First-principles data

According to r²SCAN, HfWO5 [C2/m] (remark: doubtful) has a mean electron mass of 1.29 m_e. At the GGA-PBEsol level, BaAsO3 [Fm-3m] shows a mean electron mass of 0.24 m_e. According to r²SCAN, KLaTi2O6 [C2/m] (remark: doubtful) has a mean electron mass of 1.70 m_e. According to LDA, strontium trisulfide (SrS3) [Aea2] has a mean electron mass of 0.62 m_e. According to HSE, NaAg3HfTe4 [P-43m] (+1.6% uniaxial strain along [001]) has a mean electron mass of 0.88 m_e. According to r²SCAN, ordered Sn0.25Ge0.5Si0.25O2 [Cmmm] (uniaxially strained by +1.6% along [010]) has a mean electron mass of 0.28 m_e. According to r²SCAN, digallium pentatelluride (Ga2Te5) [I4/m] (strained +3.38% in shear between [001] and [100]) (remark: doubtful) has a mean electron mass of 0.21 m_e. At the r²SCAN level, Pb2Cd2S3Te [P4mm] (remark: doubtful: the gap is so narrow that the bands may be inverted) shows a mean electron mass of 0.60 m_e. At the AM05 level, ordered Cs0.75Na0.25Se [Immm] shows a mean electron mass of 0.40 m_e. At the PBEsol+D3(BJ) level, C3H8ClNO4 [P21/c] (at 4 GPa) shows a mean electron mass of 1.31 m_e. According to r²SCAN+D3(BJ), C12H8AuN5O3 [C2] ((001) biaxial strain, ε = -1.5%) has a mean electron mass of 2.23 m_e. At the HLE16 level, tin disulfide (SnS2) [Fd-3m] shows a mean electron mass of 0.62 m_e.